First-principles data

Compound  Space group  System  Functional  Result
orthorhombic Al5AsN2P2  Imm2  same cell size and shape as Ga5N2P2As  HSE  theoretical E_gap 1.79 eV
tetragonal AgC2Rb  P4/mmm  -  optB88-vdW  volume per atom 26.6 A^3/atom
monoclinic Ir2P2STe  P21  -  r2SCAN+D3(BJ)-ATM  volume per atom 16.9 A^3/atom
rhombohedral BiO3Sc  R-3  -  r²SCAN  formation energy -2.48 eV per atom